First-principles data

r²SCAN run on BaBi₂B₄O₁₀ (space group P2₁/c) finished: effective mass of electrons = 1.40 m₀
r2SCAN+rVV10 run on KTlCuCl₃ (space group Cmcm) finished: copper electric field gradient (Vzz) = -3.02 ×10²¹ V/m², EFG asymmetry parameter η at the Cu site = 0.30, magnitude of the Cu quadrupole coupling constant = 16.1 MHz, highest zero-field quadrupole resonance frequency of the Cu nuclei = 8.14 MHz
r2SCAN+rVV10 run on PuBr₂Cl₅ (space group C2/m) finished: enthalpy of formation = -1.22 eV per atom
r²SCAN run on Ti₃Rh₄Au (space group R3̄m) finished: calculated band-gap energy = 0.00 eV